## bare (111) face of copper, reaction C2H3O2* → C2H3O* + O* at a full inhibitor layer of acetic acid (bound by AcOH → C2H3O2* + ½ H2; 6.7 per nm²), 1.48 nm² of surface per supercell
transition-state theory on rev-vdW-DF2//r2SCAN+rVV10 results
remark: r2SCAN+rVV10 missed its lab check on layers' densities and losses; faster ways of decomposing weren't searched; the product can fall back, so it assumes a further step that takes 1 s; the products may lie far above their lowest places; with estimated vibrations
log10 of the net rate per site in s⁻¹ at 150 °C, for this reaction in the absence of competing ones: -26.3
log10 of the net rate per site in s⁻¹ at 250 °C, for this reaction in the absence of competing ones: -21.3
log10 of the net rate per site in s⁻¹ at 350 °C, for this reaction in the absence of competing ones: -17.9
log10 of the net rate per site in s⁻¹ at 450 °C, for this reaction in the absence of competing ones: -15.5

## OH-terminated amorphous HfO<sub>2</sub> (6.7 OH nm⁻²), reaction Si(nPr)Cl3 → Si(nPr)Cl2* + Cl* (Si(nPr)Cl3 = trichloro(propyl)silane), cell footprint 1.19 nm², gas pressure set to 10 Pa
transition-state theory on rev-vdW-DF2//r2SCAN+rVV10 results
remark: this method missed its lab check on sticking probabilities; a lower path may exist; includes a rearrangement of the surface; one patch of a glass that a learned potential made; other bonds change too; the product can fall back, so it assumes a further step that takes 1 s; with estimated vibrations
log10 of the net rate per site in s⁻¹ at 150 °C, for this reaction in the absence of competing ones: 0.3
log10 of the net rate per site in s⁻¹ at 250 °C, for this reaction in the absence of competing ones: -2.2
log10 of the net rate per site in s⁻¹ at 350 °C, for this reaction in the absence of competing ones: -4.2
log10 of the net rate per site in s⁻¹ at 450 °C, for this reaction in the absence of competing ones: -5.7

## clean TiN (100) facet, reaction Ru(cymene)(chd) → Ru(cymene)* + chd* (Ru(cymene)(chd) = (1,3-cyclohexadiene)(p-cymene)ruthenium) at a full inhibitor layer of acetylacetone (enol) (bound by Hacac → C5H7O2* + ½ H2; 3.4 per nm²), less one molecule per cell,, cell footprint 1.78 nm², gas pressure set to 10 Pa
transition-state theory on r2SCAN+rVV10 results
remark: not checked against measurements; from a constrained structure, not a true saddle; its electronic state is in doubt; the final products' energy is unknown; with estimated vibrations
log10 of the net rate per site in s⁻¹ at 150 °C, for this reaction in the absence of competing ones: -53.2
log10 of the net rate per site in s⁻¹ at 250 °C, for this reaction in the absence of competing ones: -43.6
log10 of the net rate per site in s⁻¹ at 350 °C, for this reaction in the absence of competing ones: -36.9

## bare Mo(110), reaction MoF6 → MoF4* + F* + F* at a full inhibitor layer of ethanol (bound by EtOH → C2H5O* + ½ H2; 5.9 per nm²), less one molecule per cell,, 1.54 nm² cell, gas at 10 Pa
transition-state theory on rev-vdW-DF2//r2SCAN+rVV10 results
remark: not checked against measurements; the inhibitors move aside, over an unknown barrier; the product can fall back, so it assumes a further step that takes 1 s; the reference layer relaxed to a lower form; with estimated vibrations
log10 of the net rate per site in s⁻¹ at 250 °C, for this reaction in the absence of competing ones: 2.3
log10 of the net rate per site in s⁻¹ at 400 °C, for this reaction in the absence of competing ones: 1.8
log10 of the net rate per site in s⁻¹ at 550 °C, for this reaction in the absence of competing ones: 1.4